Simulation summary

Mg3ZrNi8Ga3Ge (Pm-3m) by a learned potential, Reuss's bound at 300 K, on a structure that the potential relaxed and DFT didn't → Reuss bulk modulus at 300 K by a learned potential 129.0 GPa
CaMgNi4 (F-43m, #216) by a learned potential, Reuss's bound at 300 K, on a structure that the potential relaxed and DFT didn't → Reuss bulk modulus at 300 K by a learned potential 99.7 GPa